First-principles data

1. alpha-Ga2O3 (R-3c), neutral Ga vacancy, 40-atom cell: DFT-PBE average outward displacement of the defect's nearest neighbors 0.173 angstrom, largest displacement of a host atom 0.292 angstrom